Calculated properties

half-Heusler ZrPdSn, +2% biaxial strain in the (111) plane
functional: r2SCAN
strain energy: 12.41 meV atom⁻¹
average in-plane normal stress (+ tensile, − compressive): 4.517 GPa

ordered Mg0.25Zn0.75O (P-43m), -1.5% uniaxial strain along [001]
functional: MACE-MPA-0 (machine-learned potential)
strain energy: 0.526 meV atom⁻¹
longitudinal stress in uniaxial tension (+) or compression (−): -0.874 GPa

ordered Sn0.5Ge0.5O2 (I-4m2), +2% biaxial strain in the (001) plane
functional: SCAN+rVV10
strain energy: 6.946 meV atom⁻¹
average in-plane normal stress (+ tensile, − compressive): 5.299 GPa

CaClI (C2/m), +3% uniaxial strain along [001], other dimensions held
functional: rVV10
strain energy: 3.246 meV atom⁻¹
longitudinal stress in uniaxial tension (+) or compression (−): 1.001 GPa

Lu2Al2GaN5 (R-3m), -3.6% uniaxial strain along [1-100], other dimensions held
functional: r2SCAN
strain energy: 18.98 meV atom⁻¹
longitudinal stress in uniaxial tension (+) or compression (−): -16.61 GPa

2H-tungsten diselenide (P63/mmc), +3% shear strain between [11-20] and [0001]
functional: rVV10
strain energy: 0.852 meV atom⁻¹
shear component of the stress tensor: 0.415 GPa

ZrGeO4 (I41/a), +1.5% biaxial strain in the (001) plane
functional: r2SCAN
strain energy: 6.819 meV atom⁻¹
average in-plane normal stress (+ tensile, − compressive): 6.823 GPa

4H-zinc sulfide, +1% uniaxial strain along [11-20]
functional: PBEsol
strain energy: 0.557 meV atom⁻¹
longitudinal stress in uniaxial tension (+) or compression (−): 0.931 GPa